BaMnCO3F2 [P6_3/m, hexagonal], spins ferromagnetic by mTASK -> net magnetic moment 0.63 μB per atom
BaFeRhO6 [P312] by LDA -> computed band gap 0.00 eV
C7H5BrO2 [P2_1, monoclinic] by r2SCAN (remark: doubtful) -> hole mass (harmonic mean over directions) 2.496 m_e
strontium titanium platinum oxide Sr2TiPtO6 [Fm-3m, cubic] by rSCAN -> volume 12.1 Å³ per atom
MgY2SiO6 [R-3, rhombohedral] by PBEsol -> computed band gap 5.20 eV
lanthanum silver sulfide La4AgS7 [C2/m, monoclinic], -1.2% biaxial strain in the (010) plane by PBEsol -> volume 23.8 Å³ per atom
Sc2Mn3Ga [R-3m], at 5 GPa by HSE06 -> computed band gap 0.00 eV
stannite Cu2ZnSiTe4 [I-42m, tetragonal], +1.5% uniaxial strain along [110] by PBEsol -> energy relative to the unstrained cell 1.067 meV/atom, uniaxial stress, positive in tension 1.019 GPa